Calculated properties

With HSE06, we obtain for Co_Sn in ordered inverse spinel Zn2SnO4 (space group P4_122, tetragonal) (remark: this charge state isn't settled) a nearest-neighbor Co-O distance (charge state +3) of 1.77 angstrom, a Co displacement from the ideal lattice site, charge state +3 of 0.33 angstrom, a nearest-neighbor Co-O distance (charge state 0) of 1.86 angstrom, a Co displacement from the ideal lattice site, charge state 0 of 0.05 angstrom, a nearest-neighbor Co-O distance (charge state -1) of 1.92 angstrom and a Co displacement from the ideal lattice site, charge state -1 of 0.06 angstrom. Calculations on Co_Ti in rutile TiO2 (space group P4_2/mnm, tetragonal) with DD-RSH-CAM yield a nearest-neighbor Co-O distance (charge state +1) of 1.93 angstrom, a Co displacement from the ideal lattice site, charge state +1 of 0.00 angstrom, a nearest-neighbor Co-O distance (charge state 0) of 1.92 angstrom, a Co displacement from the ideal lattice site, charge state 0 of 0.05 angstrom, a nearest-neighbor Co-O distance (charge state -2) of 2.07 angstrom and a Co displacement from the ideal lattice site, charge state -2 of 0.00 angstrom.